the aqueous oxidation of the Si-Si bond of Si(SiH3)2(OH)-SiH3 (a cluster model of silicon) by HO2⁻, 4 further explicit waters, etchant at 1 mol/L, multistep oxidation / PBE0-D3(BJ)/SMD//B3LYP-D4 (remark: this method missed its lab check) / Δ‡G at 25 °C (greatest increase from the reactants or any preceding local minimum) 44.3 kJ/mol / common logarithm of the transition-state theory (TST) rate per bond per second in 1 molar etchant at 25 °C 5.0
amorphous indium gallium zinc oxide with an atomic ratio of In:Ga:Zn = 2:1:3, In atom (neighbours O at 2.11, 2.12, 2.15, 2.21, 2.25 and 2.39 Å; nearest metal Zn at 2.93 Å; 5.15 Å from the defect) at an O vacancy (charge +1; the missing O was bonded to 1 In, 1 Ga and 2 Zn; nearest metals Ga at 1.8 Å, Zn at 2.2 Å, Zn at 2.3 Å, In at 2.5 Å and Zn at 3.5 Å) / LAK on r²SCAN geometries (remark: not checked against measurements; a learned potential made the glass; the isotropic part lacks core polarization; this form is never the stable one in HSE06) / isotropic part of the ¹¹⁵In hyperfine tensor 37.7 MHz / smallest-magnitude principal value of the ¹¹⁵In hyperfine tensor 35.2 MHz / A$_{mid}$(¹¹⁵In) (hyperfine principal value of intermediate magnitude) 35.8 MHz / largest-magnitude eigenvalue of the In-115 hyperfine matrix 42.0 MHz
monoclinic hafnium dioxide, boron interstitial (B$_{i}$), charge -2, spin 1/2, about C1 symmetry, nucleus: B with 1 O at 1.48 Å and 5 Hf at 2.26 to 2.83 Å, part of the defect and with the most spin / DD-PBE0 on HSE06 geometries (remark: this charge is never the stable one) / ¹¹B isotropic HFCC 22.4 MHz / A$_{dip}$(¹¹B) (A∥ = A$_{iso}$ + 2A_dip) 27.3 MHz / nuclear quadrupole coupling constant of ¹¹B -2.37 MHz / spin density integrated over the atom's Voronoi cell 0.441 electrons
native oxide of tungsten, modeled as amorphous WO$_{3}$ with 4.1 OH per nm², reaction O-H* + HfCl4 → O-HfCl3* + HCl at a full inhibitor layer of acetic acid (bound by AcOH + OH* → C2H3O2* + H2O; 3.4 per nm²), less one molecule per cell,, 1.46 nm² cell / r²SCAN+rVV10 (remark: not checked against measurements; a structure isn't fully relaxed; one patch of a glass that a learned potential made) / surface reaction barrier starting from the adsorbed state 0.92 eV
α-cristobalite SiO2(101) with 4.9 single silanols per nm², N atom (in C12H16HfN; bonded to 2 H and Hf; accepting 2 H bonds from O) of the adsorbed product of the step O-Hf(MeCp)2(OMe)* + NH3 → O-Hf(MeCp)2(NH2)* + MeOH (earlier: Hf(MeCp)2Me(OMe) binds at O-H and loses Me as CH4), coverage 0.61 per nm² / r²SCAN ΔSCF on r²SCAN+rVV10 geometries (remark: not checked against measurements; the product may have lower forms) / shift in N 1s core ionisation energy relative to nitrogen attached to 3 H in NH$_{3}$ gas -2.09 eV / initial-state contribution to the N 1s core-level shift relative to N bonded to 3 H in gas-phase NH$_{3}$ 0.47 eV / final-state effect on the N 1s core-electron binding energy shift from N bonded to 3 H in gaseous NH$_{3}$ -2.56 eV
F-decorated interface (8.2 F/nm²) between the Al and Al$_{2}$ terminations of θ-CuAl$_{2}$(110), listed from the bottom up, close-packed rows parallel / r2SCAN (remark: this method missed its lab check; an idealized interface) / work of separation at the weakest cut 0.70 J m-2
bulk Ge (Fd-3m) containing P_Ge defects at a site fraction of 0.463% (2.0×10²⁰ cm⁻³), periodic array of neutral dopants, at the undoped r2SCAN lattice, no spin-orbit coupling, conduction band edge taken at L / r2SCAN (remark: not checked against measurements) / Fermi level relative to the conduction band minimum in the rigid-band model of the undoped host with the same number of electrons 0.211 eV / electronic density of states at E$_{F}$ from the undoped band structure, rigidly filled with the same number of conduction electrons 1.6e+21 per eV per cm³
InGaZnO$_{4}$ in the amorphous phase, O atom (neighbours Zn at 1.92 Å (which has 4 O), Ga at 1.94 Å (4 O), Zn at 1.96 Å (4 O); 2.64 Å from the defect) at an O vacancy holding one H (charge -1; as H on metal; the missing O was bonded to 2 Ga and 1 Zn; nearest metals Ga at 1.9 Å, Zn at 2.1 Å, Ga at 2.7 Å, Ga at 3.1 Å and Zn at 3.4 Å) / r²SCAN ΔSCF (remark: not checked against measurements; a learned potential made the glass; it may ionize in a larger cell; metals trap two of the electrons, and in HSE06 such forms are almost never as stable as charge +1; without the cell's charged background, about 0.2 eV higher per unit of positive charge) / ΔE$_{B}$(O 1s) with respect to the pristine-film O average -1.05 eV
gas-phase reaction C6H5NH2 + SiCl(OSiH3)3 → HCl + Si(OSiH3)3(NHC6H5), second reactant: a molecular model of a chloride; surface modeled: silica / PW6B95-D3(BJ)//ωB97X-D3(BJ) (remark: not checked against measurements) / enthalpy of the singlet transition state for step 2 of 2 relative to the separated reactants at 298 K 2.9 kJ/mol
clean Ru(0001) surface, Cl atom (bonded to Nb, and to 2 Ru of the surface; one of 2 alike) of intact adsorbed NbCl5, coverage 0.99 per nm² / r²SCAN ΔSCF on r²SCAN+rVV10 geometries (remark: not checked against measurements) / Cl 2p3/2 BE shift (adsorbate-free surface's work function added, ref. Nb-bound Cl in NbCl$_{5}$ gas, 2.32 Å from its non-H neighbor) -1.55 eV / initial-state part of the Cl 2p3/2 shift (relative to Cl bonded to Nb in gaseous NbCl5, 2.32 Å from its heavy neighbour, after adding the adsorbate-free surface's work function) 0.93 eV / final-state (screening) part of the Cl 2p3/2 shift (relative to Cl bonded to Nb in gaseous NbCl5, 2.32 Å from its heavy neighbour, after adding the adsorbate-free surface's work function) -2.48 eV
4H-SiC in P63mc, Se on C's site, on the hexagonal site of C, net spin 0 μB at charge +2 and 1 μB at charge +1 / HISS (remark: this method missed its lab check) / (+2/+1) thermodynamic transition level above the valence band edge 2.91 eV / (+2/+1) thermodynamic transition level below the conduction band edge 0.77 eV
AlMe2Cl adsorbed on fluorinated monoclinic ZrO2(-111), with 18.0 F per nm², coverage 0.75 per nm², intact / HSE06-D3//r²SCAN+rVV10 (remark: not checked against measurements; the surface is metastable, as it has a lower form; at best metastable, as a reacted form is lower in r2SCAN+rVV10; a bond of the surface opens) / adsorption energy referenced to ½ [Me2AlCl]2 -0.90 eV
one Ca atom adsorbed on free-standing monolayer graphene with a pentagon-heptagon grain boundary of tilt angle 21.8° / rev-vdW-DF2 on r²SCAN+rVV10 geometries (remark: not checked against measurements) / permeation barrier across the sheet, referenced to the landing site 9.31 eV
the gas-phase dissociative ionization e⁻ + SbH2Et → SbH2⁺ + C2H5 + 2 e⁻ / CCSD(T)//ωB97X-D3(BJ) (remark: not checked against measurements) / 0 K thermochemical threshold energy 10.84 eV
Ir(111) surface with a 1/4 ML (2×2) oxygen overlayer in fcc hollow sites, C atom (in CH3; bonded to 3 H, and to Ir of the surface; one of 2 alike) of reacted GaMe3 (split into CH3Ga (on Ir) and 2 × CH3 (on Ir)), coverage 0.98 per nm² / r²SCAN ΔSCF on r²SCAN+rVV10 geometries (remark: not checked against measurements; other products may be lower) / ΔBE(C 1s) vs. C bonded to 3 H and Ga in GaMe3(g) (adsorbate-free surface work function added) -1.24 eV / initial-state part of the C 1s shift (relative to C bonded to 3 H and Ga in gaseous GaMe3, after adding the adsorbate-free surface's work function) 1.57 eV / final-state (screening) part of the C 1s shift (relative to C bonded to 3 H and Ga in gaseous GaMe3, after adding the adsorbate-free surface's work function) -2.81 eV
gas-phase reaction Mo(MeCp)(CO)2(NO) + H2 → MoH(CO)2(NO) + MeCpH / PBE0-D3(BJ) / absolute value of the TS imaginary frequency 1334 cm-1 / interatomic distance of the breaking hydrogen-hydrogen bond in the transition structure 1.175 Å / d(Mo-C) of the breaking bond in the transition state 3.005 Å / forming C-H bond length in the transition state 1.308 Å / forming Mo-H bond length in the transition state 1.872 Å